H3PO4-promoted aqueous-phase hydrolysis of the Si-O linkage in the Si(OSiH3)2F-OSiH3 cluster representing SiO2, 3 further explicit waters, etchant at 1 mol/L, associative path by ωB97M-V/SMD//B3LYP-D4 (remark: this method missed its lab check) → gas-phase ΔEel part of the activation Gibbs energy at 25 °C -28.6 kJ/mol, continuum solvation contribution to ΔG‡ at 25 °C 20.5 kJ/mol, ΔZPE term of the free-energy barrier ΔG‡ at 25 °C 9.7 kJ/mol, thermal enthalpy part of the Gibbs energy barrier at 25 °C -5.5 kJ/mol, −TΔ‡S (25 °C) 71.0 kJ/mol
amorphous Si3N4 with 4.3 NH2 and 4.3 NH per nm², tetrakis(ethylmethylamido)hafnium adsorbed on a full inhibitor layer of butanal (bound by butanal → C4H8O*; 0.9 per nm²), 1.16 nm² cell, gas at 10 Pa by transition-state theory on optB88-vdW//r²SCAN+rVV10 (remark: not checked against measurements; crowded by its periodic images; one patch of a glass that a learned potential made; the slab has a lower form; with estimated vibrations) → log10(θ) at adsorption-desorption equilibrium for the intact molecule, 250 °C, reactions ignored -1.3
amorphous In-Ga-Zn oxide (In:Ga:Zn = 2:1:3), O atom (bonded to 3 In and 1 Zn at 1.94 to 2.38 Å), defect-free, quenched sample 2 by r²SCAN (remark: such values missed their lab check; a learned potential made the glass) → ¹⁷O QCC (C_Q) 4.55 MHz, ηQ 0.69
NiAl(110) surface carrying 17.3 adsorbed bromine atoms per nm², with no adsorbates beforehand, reaction Br(g) → Br(surface), 0.92 nm² cell by RPBE//r²SCAN+rVV10 (remark: r2SCAN+rVV10 missed its lab check; a rebuilt layer, which a real surface needn't reach) → avg. reaction energy, zero to current coverage -1.94 eV
gas-phase ion-pair dissociation e⁻ + ScH2(OH) → ScH(OH)⁺ + H⁻ + e⁻ by B2GP-PLYP-D3(BJ)//ωB97X-D3(BJ) (remark: not checked against measurements) → 0 K thermochemical threshold energy 8.83 eV
reaction Rh(acac)3(g) + 7/2 CH3CH(CH3)OH(g) → Rh(s) + Hacac(g) + 7/2 CH3C(CH3)O(g) + 4 CH3CHO(g) + C2H4(g), Hacac: acetylacetone (enol), acac: acetylacetonate by ωB97M(2) with measured sublimation enthalpies (remark: the same calculation in ωB97M-V missed its lab check) → ΔH_rxn(298 K) 3.10 eV
free-standing (110) film of 10 cation layers cut from zinc blende (F-43m) AlN, indexed on a 4.4 × 4.4 × 4.4 Å cell, 2×2 cell, with 5 H2O taken up on each face per 54 Å² cell by r²SCAN on r²SCAN+rVV10 geometries (remark: not checked against measurements; sensitive to the arrangement of H) → magnitude of the vacuum-level offset between the two faces 0.00 eV
Al2O3 layer on the (0001) surface of Al0.25Ga0.75N, Al atom (bonded to 4 O at 1.73 to 1.80 Å; 2.5 Å from the defect's centre; 4.2 Å into the amorphous Al2O3 from the interface at the N face (000-1) of Al0.25Ga0.75N) at an O vacancy (charge +2; 3.2 Å into the amorphous Al2O3 from the interface at the N face (000-1) of Al0.25Ga0.75N) in a stack by r²SCAN ΔSCF on HSE06 geometries (remark: atoms' shifts narrowly missed their lab check; one small model of the interface; the glass has partly ordered; includes a wider rearrangement of the stack; atoms move off their sites; the frozen core made Al's shifts 12% off in test molecules) → change in the same atom's Al 2p binding energy on introducing the defect 0.51 eV
monoclinic hafnia (P21/c, #14), oxygen-site carbon (C_O), on the O site with 4 Hf neighbours at a mean 2.20 Å, net spin 1 μB at charge +1 and 0 μB at charge 0, in a metastable form at charge +1 by HSE (remark: one charge is never the lowest (negative U)) → total mass-weighted distortion ΔQ (+1/0) 2.94 amu^½ Å, ΔR_max between charge states +1 and 0 0.18 Å
single gas-phase pair of neutral Ar and Lu atoms, lowest electronic state found, positive if the Lu end is positive by scalar-relativistic r²SCAN → dipole moment at R = 0.7 Å -1.40 D, dipole moment at R = 0.8 Å -0.51 D, dipole moment at R = 0.9 Å 0.37 D, dipole moment at R = 1 Å 0.15 D, dipole moment at R = 1.1 Å -1.06 D, dipole moment at R = 1.2 Å -0.26 D
bare MgO(100), etch step PF3(g) → F (on 2 Mg) + PF2 (on 2 Mg and 1 O) (PF3 breaking its P-F bond), 1.41 nm² cell by r²SCAN+rVV10 (remark: the saddle covers only a later part of the step; the saddle may be that of another motion) → μ⊥(TS) − μ⊥(initial surface) per cell, positive toward the vacuum -0.48 e Å
aqueous [Hg(NH3)(H2O)5]²⁺, distorted octahedral, singlet by B3LYP-D4/C-PCM with no outer waters → length of the O–H bond to the most positive H atom 0.973 Å, zero point energy EZP 409.2 kJ/mol, Hg coordination number 6
reaction H2O + Ge(OH)3(NH2) → NH3 + Ge(OH)4 in aqueous solution, undissociated molecules at 1 mol/L in pure water, no explicit solvent by ωB97M-V/C-PCM//B3LYP-D4 (remark: checked against only a few measurements) → ΔG_rxn at 25 °C -26.4 kJ/mol
O-covered Ir(111) (0.25 ML, fcc sites, 2×2), surface Ir atom (bonded to H and 9 Ir; 1.2 Å below the adsorbate-free surface's top heavy atom) beside intact adsorbed SiMe4, coverage 0.98 per nm² by PBEsol ΔSCF on r²SCAN+rVV10 geometries (remark: its lab check passed, but had no case like this) → Ir 4f7/2 binding energy (referenced to the Fermi level, calibrated to one measured line) 60.34 eV, Ir 4f7/2 core-level shift with respect to the substrate line -0.47 eV
Li2Ca (Fd-3m, #227), r2SCAN structure by HSE → ρ₀ × λ, isotropic constant electron mean free path 10.8 ×10⁻¹⁶ Ω m²
Ti atom dissolved interstitially in amorphous W4N, relaxed from the largest voids, mean over sites by PBEsol on r²SCAN geometries (remark: not checked against measurements; a learned potential made the glass; the glass settled further at some sites) → solution energy referenced to bulk Ti -0.41 eV
N dangling bond (backed by two Si) near the interface of Si3N4 on Si(001), 0.1 Å into the Si from interface 2, total charge 0, reaction: N-H → bare N + H in a nearby bond by r²SCAN (remark: one path at one site in one model; not checked against measurements) → forward reaction barrier 2.56 eV, ETS − EFS 0.91 eV, total-energy change from initial to final state 1.65 eV
4H-silicon carbide, palladium in an interstitial position (Pd_i) by HSE (remark: a lower state may be missing; this method missed its lab check on levels) → no-phonon line energy for electron trapping by the defect in charge state +1 2.22 eV, relaxation energy for electron capture in charge state +1 0.45 eV, avg. phonon energy (e⁻ capture at q = +1) 72 meV, lower bound on the HR factor for electron capture at charge +1 6.2, classical ΔEb for nonradiative electron capture at charge +1 1.76 eV, peak photon energy emitted if electron capture by the +1 charge state is radiative 1.78 eV
PBr2 + O⁻ channel of DEA to gaseous POBr2 by B2GP-PLYP-D3(BJ)//ωB97X-D3(BJ) (remark: not checked against measurements) → 0 K thermochemical threshold energy 3.42 eV
interstitial C at the (131) twin boundary in C54 TiSi2, 1.37 solute atoms per nm², with a the shortest axis and c the longest by r²SCAN → d_min(C-Si) 1.85 Å, d_min(C-Ti) 2.04 Å, net Bader charge of the C solute atom -2.72 e, Δδn (normal expansion, relative to clean GB) 0.14 Å
gas-phase electron–GaH2F collision process yielding the GaH2⁺ fragment ion, a neutral F atom and 2 free electrons by r²SCAN-D4//ωB97X-D3(BJ) (remark: not checked against measurements) → 0 K thermochemical threshold energy 12.78 eV
bare Mo(110), ordered monolayer of the phosphonic acid C12H24F3O3P (R-PO(OH)2 → RPO3H* + ½ H2, R = 12,12,12-trifluorododecyl), 4.77 molecules per nm², 1 per cell by BEEF-vdW on rev-vdW-DF2 geometries (remark: this kind of calculation missed its lab check; such changes were mostly too negative) → work function shift ΔΦ on coating -1.01 eV
dried amorphous SiO2, with strained, exposed Si and 1.4 free OH per nm², surface O atom (bonded to Si, and to Hf of the adsorbate; 0.2 Å below the adsorbate-free surface's top heavy atom) beside the adsorbed product of the step O-H* + HfCl4 → O-HfCl3* + HCl, coverage 0.69 per nm² by HSE06 ΔSCF on r²SCAN+rVV10 geometries (remark: its lab check passed, but had no case like this; one small patch, and a learned potential made the glass; the surface is metastable, as it has a lower form; the product may have lower forms) → O 1s core-electron binding energy (CEBE) from the adsorbate-free substrate's vacuum level on a scale anchored to one measured line 537.63 eV, O 1s core-level shift with respect to the substrate line -0.53 eV
monoclinic gallium(III) oxide, zinc in an interstitial position (Zn_i), in the lowest form on its migration path by r²SCAN (remark: a rival form or path lies close; not checked against measurements) → lowest eigenvalue of the elastic dipole tensor in charge state +2, with the Fermi level at the VBM (positive for lattice expansion) 9.9 eV, median eigenvalue of Pij for q = +2 and EF = Ev (positive = lattice expansion) 17.1 eV, maximum eigenvalue of the elastic dipole tensor Pij for q = +2 and EF = E_VBM (positive = expansive) 22.5 eV